Task: estimate the HSE result for KCuF6 (R-3).
Answer: D_calc 3.036 g cm⁻³, average nearest-neighbor distance 1.896 Å and cell parameter along the c axis 7.146 Å

Q: What does vdW-DF2 give for Cu2Ni3Sn2 (C2/m)?
A: The calculated band gap is 0.00 eV.

Q: What does r²SCAN give for ZnNi3La2Sb4 (No. 115) (remark: doubtful: it includes the strain energy of another functional's geometry)?
A: The ΔEf is -0.68 eV/atom.

Task: estimate the HSE result for Pd6Zn2B (No. 225).
Answer: calculated band gap 0.00 eV

Q: What does Stillinger-Weber (force field) give for Zn6SSe2Te3 (Pm) (+3% biaxial strain in the (001) plane, other dimensions held)?
A: The ΔE vs. the undeformed cell is 24.23 meV atom⁻¹ and the mean biaxial stress (tension positive) is 4.752 GPa.

Task: estimate the DFT-LDA result for IrMgF6 (No. 148) (remark: doubtful: the smearing may have much effect on the result).
Answer: net magnetization 0.11 μB/atom

Task: estimate the r²SCAN result for Ni2Ag3F7 (No. 139) (under an applied pressure of 16 GPa).
Answer: largest local spin magnetic moment μ_spin 1.768 μB and median photon energy hν for optical transitions 10.61 eV

Task: estimate the HISS result for Ir10VNb (No. 12) (keeping the ZrNbIr10 lattice).
Answer: calculated band gap 0.00 eV